Simulation summary

We ran r2SCAN+rVV10 on BaCuCrTe3 [P21/m] and found that its cell volume per atom is 28.1 A^3/atom.
We ran r²SCAN on Tl2CuAsO4 [P2_1/c] and found that its cell volume per atom is 17.3 A^3/atom.
We ran r²SCAN on Sc4TiRu5 [P4/mmm] and found that its cell volume per atom is 15.9 A^3/atom.
When NaLu(SO4)2 [P2_1/m] is calculated with r²SCAN, the cell volume per atom is 12.4 A^3/atom.
When Ag5(SeO4)F2 [Amm2] is calculated with r²SCAN, the cell volume per atom is 15.7 A^3/atom.
We ran r²SCAN on Mg2PtSn2 [P-1] and found that its cell volume per atom is 22.0 A^3/atom.
We ran r²SCAN on Zr4Ir7Ge6 [Im-3m] and found that its cell volume per atom is 16.1 A^3/atom.
When Tl2Au2UTe4 [C2/m] is calculated with r2SCAN+rVV10, the cell volume per atom is 30.2 A^3/atom.